Computed values

| Crystal | Case | Functional | Remark | Hole optical effective mass [m0] | Bare plasma frequency ω_p [eV] |
|---|---|---|---|---|---|
| zinc-doped InAlP2 (P-4m2) with [Zn_In] = 1.4×10²¹ cm⁻³ (12.5% of that sublattice) | atomically ordered alloy, neutral dopants on a regular lattice, r2SCAN cell of the dopant-free crystal, SOC off | r²SCAN | the same calculation in HSE06 missed its lab check | 0.695 | 1.64 |
| Zn-doped GaP (F-43m, 6.25% of Ga sites substituted, 1.5×10²¹ cm⁻³) | neutral dopants on a regular lattice, r2SCAN cell of the dopant-free crystal, SOC off | TASK on r²SCAN geometries | the same calculation in HSE06 missed its lab check | 0.468 | 2.13 |
| beryllium-doped GaAlAs2 (P-4m2) with [Be_Ga] = 1.4×10²¹ cm⁻³ (12.5% of that sublattice) | atomically ordered alloy, neutral dopants on a regular lattice, r2SCAN cell of the dopant-free crystal, SOC off | TASK on r²SCAN geometries | the same calculation in HSE06 missed its lab check | 0.511 | 1.92 |
| Mo-site-doped 2H-MoTe2 (P63/mmc) with an atomic ratio Nb/(Mo + Nb) of 2% (2.6×10²⁰ cm⁻³) | bulk layered material, ordered neutral dopants, lattice constants fixed at pristine r2SCAN+rVV10 values, SOC neglected | r²SCAN on r²SCAN+rVV10 geometries | the same calculation in HSE06 missed its lab check; the sampled k-points may miss some valleys | 1.37 | 0.512 |
| AlP (F-43m) with Zn on 3.12% of the Al sites (7.6×10²⁰ cm⁻³) | periodic array of neutral dopants, at the undoped r2SCAN lattice, no spin-orbit coupling | TASK on r²SCAN geometries | the same calculation in HSE06 missed its lab check | 0.648 | 1.27 |
| Si-doped BP (F-43m, 6.25% of P sites substituted, 2.7×10²¹ cm⁻³) | neutral dopants on a regular lattice, r2SCAN cell of the dopant-free crystal, SOC off | HSE06 on r²SCAN geometries | this method missed its lab check | 0.445 | 2.88 |